First-principles data

formula	symmetry	case	method	remark	E$_{form}$ [eV]
Al$_3$In$_3$N$_4$As$_2$	Cm	neutral In vacancy (VIn) (site 1 of 3), 36-atom host supercell, chemical potentials taken from the elemental phases	r²SCAN	-	-0.30
PdAu3Al	C2/m	neutral Pd-on-Au antisite (next to 1 Al, 7 Au and 4 Pd), 30-atom cell, from the pure elements	HSE	doubtful: it includes the strain energy of another functional's geometry	-0.43
TlLaSe$_2$	R-3m	neutral La vacancy (VLa), 28-atom host supercell, chemical potentials taken from the elemental phases	r²SCAN	-	8.62
NbTi$_3$Zr$_2$N$_6$	Pm	neutral antisite Zr on the Ti sublattice (ZrTi) (site 3 of 3), 24-atom host supercell, chemical potentials taken from the elemental phases	r2SCAN+rVV10	doubtful: it includes the strain energy of another functional's geometry	0.19